Computed values

r²SCAN + spin-orbit coupling run on moctezumite (O₈PbTe₂U) finished: energy separation of the spin-split valence bands = 0.00 meV, valence-band spin-splitting coefficient α = 0.00 eV Å, conduction-band spin splitting = 0.00 meV, SOC-induced spin-splitting parameter α (conduction band) = 0.00 eV Å
r²SCAN + spin-orbit coupling run on triclinic AgBr₄Hg₂In [No. 1] finished: energy separation of the spin-split valence bands = 12 meV, valence-band spin-splitting coefficient α = 0.10 eV Å, conduction-band spin splitting = 60 meV